DFT results

- reaction Ru(CO)* → Ru* + CO* on Al-terminated RuAl(100) precovered with 16.7 O per nm², 1.07 nm² cell: harmonic transition-state theory on r²SCAN+rVV10//rev-vdW-DF2 (remark: the same calculation in rev-vdW-DF2 missed its lab check on clean surfaces' barriers; the surface itself rearranges; the layer rearranges into a lower form than its reference; the layer has a lower arrangement that the search missed; may include the slab's own magnetism; counts from the reactant's rearranged layer; the top may be too high, as its layer is in a higher form than the reactant's; only an estimate, as no saddle converged; may be too fast, as any rise to the separated fragments isn't counted) base-10 logarithm of the forward reaction rate constant in s⁻¹ at 200 °C -1.3, base-10 logarithm of the forward reaction rate constant in s⁻¹ at 300 °C 1.2, base-10 logarithm of the forward reaction rate constant in s⁻¹ at 400 °C 3.0